DFT results

Crystal, System, Theory, Widest C–Mn–H angle [deg]
gaseous MnH(CO)5, name: pentacarbonylhydridomanganese, ωB97X-D3(BJ), 180
gaseous MnH(CO)4⁻, "doublet, anion of: tetracarbonylhydridomanganese", ωB97X-D3(BJ), 167